DFT results

Within TM, PdAgC2 in R-3m is found to have an atomic volume of 12 A^3/atom.
Within hybrid DFT (HSE06), Y4Ga2N in I4/mmm is found to have an atomic volume of 23 A^3/atom.